Within GGA-PBE, tantalum incorporated on the hafnium sublattice (site 2 of 2) in ordered Hf<sub>0.75</sub>Zr<sub>0.25</sub>O<sub>2</sub> [I-42m] (1 out of 12) is found to have a cell spin magnetic moment of 0.998 Bohr magnetons and a largest single-site spin moment (m<sub>max</sub>) of 0.661 Bohr magnetons.

Within rev-vdW-DF2, Hg substituting for Ga in β-GaS [P63/mmc] (25% Hg) (remark: doubtful) is found to have a cell spin magnetic moment of 0.203 Bohr magnetons and a largest single-site spin moment (m<sub>max</sub>) of 0.096 Bohr magnetons.

The neutral nitrogen vacancy (next to 1 Al, 1 Ga and 2 Sc) in ScGaAl<sub>2</sub>N<sub>4</sub> [Pm] (32-atom supercell) was studied in SCAN, where its cell spin magnetic moment equals 1 Bohr magnetons and its largest single-site spin moment (m<sub>max</sub>) equals 0.156 Bohr magnetons.

Nitrogen incorporated on the oxygen sublattice (site 5 of 8) in silicon(IV) oxide [P1] (6.25% N doping) was studied in GGA-PBEsol, where its cell spin magnetic moment equals 1 Bohr magnetons and its largest single-site spin moment (m<sub>max</sub>) equals 0.524 Bohr magnetons.

Rhodium incorporated on the iron sublattice in iron diarsenide [Pnnm] (1 out of 8) was studied in GGA-PBEsol (remark: doubtful: the moment doesn't fit the electron count, so bands are partly filled on this k-mesh), where its cell spin magnetic moment equals 0.854 Bohr magnetons and its largest single-site spin moment (m<sub>max</sub>) equals 0.291 Bohr magnetons.

The neutral chlorine vacancy in CaCH<sub>2</sub>O<sub>3</sub>Cl [C2/m] (32-atom supercell) was studied in r²SCAN, where its cell spin magnetic moment equals 1 Bohr magnetons and its largest single-site spin moment (m<sub>max</sub>) equals 0.118 Bohr magnetons.

Within vdW-DF2, silver incorporated on the zinc sublattice (site 1 of 2) in ordered Mg<sub>0.5</sub>Zn<sub>0.5</sub>Te [R3m] (1 out of 8) (remark: doubtful) is found to have a cell spin magnetic moment of 0.486 Bohr magnetons and a largest single-site spin moment (m<sub>max</sub>) of 0.094 Bohr magnetons.

Aluminum incorporated on the tin sublattice in VSnS<sub>4</sub> [P2/m] (1 out of 4) was studied in HSE (remark: not the ground state), where its cell spin magnetic moment equals 0.000 Bohr magnetons and its largest single-site spin moment (m<sub>max</sub>) equals 1.061 Bohr magnetons.

Within r²SCAN, a neutral I vacancy in Ca3PI3 [Pm-3m] (28-atom cell) is found to have a cell spin magnetic moment of 1 Bohr magnetons and a largest single-site spin moment (m<sub>max</sub>) of 0.029 Bohr magnetons.

Within GGA-PBE, the neutral cadmium vacancy in MgCdSSe [P3m1] (36-atom supercell) (remark: doubtful: the moment doesn't fit the electron count, so bands are partly filled on this k-mesh) is found to have a cell spin magnetic moment of 0.905 Bohr magnetons and a largest single-site spin moment (m<sub>max</sub>) of 0.125 Bohr magnetons.

Within GGA-PBEsol, copper incorporated on the zinc sublattice in ordered Cd<sub>0.5</sub>Zn<sub>0.5</sub>O [Pmn2<sub>1</sub>] (1 out of 8) is found to have a cell spin magnetic moment of 1.074 Bohr magnetons and a largest single-site spin moment (m<sub>max</sub>) of 0.573 Bohr magnetons.

Within PBE+D3, the neutral silicon vacancy (site 1 of 2) in GeSi<sub>2</sub>N<sub>4</sub> [P2<sub>1</sub>/m] (28-atom supercell) is found to have a cell spin magnetic moment of 3.999 Bohr magnetons and a largest single-site spin moment (m<sub>max</sub>) of 0.363 Bohr magnetons.

Within GGA-PBEsol, niobium incorporated on the titanium sublattice in TiSi<sub>2</sub>O<sub>6</sub> [C2] (1 out of 4) is found to have a cell spin magnetic moment of 1 Bohr magnetons and a largest single-site spin moment (m<sub>max</sub>) of 0.616 Bohr magnetons.

Al substituting for Zn in MgZn3O4 [P-43m] (1 in 12) was studied in GGA-PBE (remark: doubtful), where its cell spin magnetic moment equals 0.085 Bohr magnetons and its largest single-site spin moment (m<sub>max</sub>) equals 0.002 Bohr magnetons.

Within GGA-PBE, nitrogen incorporated on the oxygen sublattice (site 1 of 2) in ordered Ga<sub>1.5</sub>Al<sub>0.5</sub>O<sub>3</sub> [R3] (8.33% N doping) is found to have a cell spin magnetic moment of 1 Bohr magnetons and a largest single-site spin moment (m<sub>max</sub>) of 0.513 Bohr magnetons.

Within GGA-PBE, chlorine incorporated on the bromine sublattice in PbFCl-type gadolinium oxide bromide [P4/nmm] (1 out of 8) is found to have a cell spin magnetic moment of 56 Bohr magnetons and a largest single-site spin moment (m<sub>max</sub>) of 6.772 Bohr magnetons.

Within PBE+D3(BJ), oxygen incorporated on the nitrogen sublattice in ordered Ga<sub>0.25</sub>Al<sub>0.75</sub>N [P-43m] (1 out of 16) (remark: doubtful) is found to have a cell spin magnetic moment of 0.091 Bohr magnetons and a largest single-site spin moment (m<sub>max</sub>) of 0.010 Bohr magnetons.

Within mBJ, indium incorporated on the silicon sublattice (site 1 of 2) in SnGe<sub>2</sub>Si<sub>3</sub>N<sub>8</sub> [C2] (1 out of 6) is found to have a cell spin magnetic moment of 1 Bohr magnetons and a largest single-site spin moment (m<sub>max</sub>) of 0.498 Bohr magnetons.

Within r²SCAN, the neutral tin vacancy (4-fold site) in spinel tritin tetranitride (28-atom supercell) is found to have a cell spin magnetic moment of 4.001 Bohr magnetons.

Within DFT-LDA, boron incorporated on the carbon sublattice in SiCO<sub>4</sub> [C222<sub>1</sub>] (1 out of 4) (remark: doubtful) is found to have a cell spin magnetic moment of 0.000 Bohr magnetons and a largest single-site spin moment (m<sub>max</sub>) of 0.000 Bohr magnetons.

The neutral cadmium vacancy (site 2 of 6) in ordered CdS<sub>0.5</sub>Se<sub>0.5</sub> [P3m1] (36-atom supercell) was studied in BLYP (remark: doubtful), where its cell spin magnetic moment equals 0.363 Bohr magnetons and its largest single-site spin moment (m<sub>max</sub>) equals 0.082 Bohr magnetons.

Within WC, the neutral germanium vacancy in ordered Ge<sub>0.5</sub>Si<sub>0.5</sub>O<sub>2</sub> [P2<sub>1</sub>] (24-atom supercell) is found to have a cell spin magnetic moment of 4 Bohr magnetons and a largest single-site spin moment (m<sub>max</sub>) of 0.582 Bohr magnetons.

A neutral aluminum self-interstitial in Sc<sub>2</sub>GaAlO<sub>6</sub> [R3] (40-atom supercell) was studied in GGA-PBE, where its cell spin magnetic moment equals 0.922 Bohr magnetons and its largest single-site spin moment (m<sub>max</sub>) equals 0.201 Bohr magnetons.

Within DFT-LDA, antimony incorporated on the selenium sublattice (site 1 of 2) in KNaLi<sub>2</sub>Se<sub>2</sub> [P4mm] (1 out of 8) (remark: doubtful) is found to have a cell spin magnetic moment of 0.332 Bohr magnetons and a largest single-site spin moment (m<sub>max</sub>) of 0.083 Bohr magnetons.

The neutral silicon vacancy in β-trisilicon tetranitride [P6<sub>3</sub>/m] (42-atom supercell) was studied in GGA-PBE (remark: doubtful: the moment doesn't fit the electron count, so bands are partly filled on this k-mesh), where its cell spin magnetic moment equals 3.78 Bohr magnetons and its largest single-site spin moment (m<sub>max</sub>) equals 0.664 Bohr magnetons.

Gallium incorporated on the carbon sublattice in LiC [Immm] (1 out of 16) was studied in r²SCAN, where its cell spin magnetic moment equals 1 Bohr magnetons and its largest single-site spin moment (m<sub>max</sub>) equals 0.190 Bohr magnetons.

Bismuth incorporated on the selenium sublattice (site 4 of 4) in ordered In<sub>0.25</sub>Ga<sub>0.75</sub>Se [P3m1] (1 out of 16) was studied in r2SCAN+D3(BJ) (remark: doubtful), where its cell spin magnetic moment equals 0.334 Bohr magnetons and its largest single-site spin moment (m<sub>max</sub>) equals 0.031 Bohr magnetons.

Aluminum incorporated on the germanium sublattice in hexagonal germanium(IV) oxide (11.1% Al doping) was studied in optB88-vdW, where its cell spin magnetic moment equals 1 Bohr magnetons and its largest single-site spin moment (m<sub>max</sub>) equals 0.197 Bohr magnetons.

Phosphorus incorporated on the oxygen sublattice (site 1 of 3) in lead(II) titanate [Pmm2] (1-in-18 doping, with +0.75% equibiaxial strain parallel to (100)) was studied in GGA-PBE, where its cell spin magnetic moment equals 0.922 Bohr magnetons and its largest single-site spin moment (m<sub>max</sub>) equals 0.230 Bohr magnetons.

Silicon incorporated on the nitrogen sublattice in boron nitride [Cmc2<sub>1</sub>] (1-in-16 doping, with +1% equibiaxial strain parallel to (11-20)) was studied in TPSS, where its cell spin magnetic moment equals 1 Bohr magnetons and its largest single-site spin moment (m<sub>max</sub>) equals 0.126 Bohr magnetons.

A neutral S vacancy in ReSTe [I-4m2] (24-atom cell) was studied in GGA-PBEsol (remark: doubtful), where its cell spin magnetic moment equals 0.231 Bohr magnetons and its largest single-site spin moment (m<sub>max</sub>) equals 0.158 Bohr magnetons.

The neutral indium vacancy in CdInAlO<sub>4</sub> [R3m] (28-atom supercell) was studied in r2SCAN+rVV10, where its cell spin magnetic moment equals 3 Bohr magnetons and its largest single-site spin moment (m<sub>max</sub>) equals 0.401 Bohr magnetons.